| formula | case | functional | remark | result |
|---|---|---|---|---|
| α-cristobalite SiO<sub>2</sub>(101) with a single-silanol density of 4.9 nm⁻² | loss peak (mostly the O-H stretch of hydrogen-bonded OH bonded to Hf and Si) in the infrared difference spectrum (after less before, reacting groups only, field normal to the surface, 20 cm-1 line width) of the step O-HfBr3* + H2S → O-HfBr2(SH)* + HBr (earlier: HfBr4 binds at O-H and loses Br as HBr), 1.6 nm² cell | r2SCAN+rVV10 | not checked against measurements; the product may have lower forms | infrared (IR) absorption intensity lost per simulation cell, as for one line of the same height 1.3 km/mol |
| amorphous indium gallium zinc oxide with an atomic ratio of In:Ga:Zn = 3:2:1 | Ga atom (bonded to 4 O; 2.63 Å from the defect) at interstitial H (charge -1; as a hydroxyl; nearest metals Ga at 2.5 Å, Ga at 2.6 Å, Ga at 2.6 Å, In at 2.8 Å and In at 2.8 Å) | HSE06 on r2SCAN geometries | such values missed their lab check; a learned potential made the glass; it may ionize in a larger cell; metals trap two of the electrons, and in HSE06 such forms are almost never as stable as charge +1; includes a lasting rearrangement of the glass | ⁷¹Ga NMR quadrupolar coupling parameter C_Q -19.0 MHz |